Calculated properties

Formula, Space group, Functional, Splitting of the top two valence bands [eV]
BaPdWO6, P312, r2SCAN, 0.38
BaUHfS6, P-31c, r2SCAN+rVV10, 0.00
Cs2LiBiBr6, Fm-3m, r2SCAN+rVV10, 0.16
Cs3TlCu2Br8, P-3m1, r2SCAN+rVV10, 0.00
Pb5ZnGa6S15, Ama2, r2SCAN, 0.00
TbH2Br, R-3m, r2SCAN+rVV10, 1.65
alpha-HIO3, -, r2SCAN+rVV10, 0.00
CuAuSe2S2, P2_1/m, r2SCAN, 0.10
CsTbSe4, P4/nbm, r2SCAN+rVV10, 0.75
La3O4Br, Cmcm, r2SCAN, 0.00
Cs4HCl2F, P2/m, r2SCAN+rVV10, 1.96
InGeNbO6, P4_2nm, r2SCAN, 0.27
NaLaNb4O12, I4/mmm, r2SCAN, 0.00
Cs2KTlF6, Fm-3m, r2SCAN, 0.00
LiBaPrO3, P21/m, r2SCAN, 0.19
Bi2TeO6, Cmce, r2SCAN, 0.17
CsHIBr, Pm, r2SCAN+rVV10, 0.01
C8H8Br2N2OSTe, P-1, r2SCAN+rVV10, 0.25
CuAlSnSe4, I-4, r2SCAN+rVV10, 0.02
tetragonal scheelite BiVO4, I4_1/a, r2SCAN, 0.48
Cs4RbKBi2, P-6m2, r2SCAN+rVV10, 0.08
Cs6SrBr8, R-3, r2SCAN+rVV10, 0.00
BaAu2GeS4, I222, r2SCAN+rVV10, 1.18
BaCaMgCl6, P-31c, r2SCAN+rVV10, 0.00
K2SrCu2Cl6, C2/m, r2SCAN+rVV10, 0.02
Na4Sc3InS8, R-3m, r2SCAN, 0.00
C15H15NSe2, P-1, r2SCAN+rVV10, 0.01
Ba2PaIrS6, Fm-3m, r2SCAN, 0.00
Ag2Ga2TeSe3, C2, r2SCAN+rVV10, 0.15
CsCu2SbCl6, R-3, r2SCAN+rVV10, 0.00
Ba2PmInS5, Cmc21, r2SCAN+rVV10, 0.00
KBiS2, R-3m, r2SCAN+rVV10, 0.59